Ta3GaC2 (0001) (P63/mmc, hexagonal) was studied in r²SCAN, where its surface energy equals 2.56 J/m².

Within PBEsol, with the gap widened to HSE06's, ReAlGe (P4/nmm, tetragonal) (carriers: holes) is found to have an electronic permittivity with the gap widened to HSE06's of 18.2 and a static permittivity with the gap widened to HSE06's of 42.0.

Within r²SCAN+rVV10, Bi3Cu2Sb3O14 (R-3m, rhombohedral) is found to have a chroma C* of 3, a lightness L* of 50, a redness a* of 0.00, a yellowness b* of -3, a least plasma energy over polarisations of 0.36 eV and a ratio of the second-greatest to the greatest of the three principal plasma energies of 0.70.

Within derived from AMSET without the carriers' screening of phonons (r²SCAN's bands fitted to HSE06's, with spin-orbit coupling), and from the phonons' Boltzmann equation (r²SCAN), ZnGeAsP (Cc, monoclinic) (temperature: 300) is found to have a peak figure of merit with holes at 300 K for the calculated lattice of 0.0291.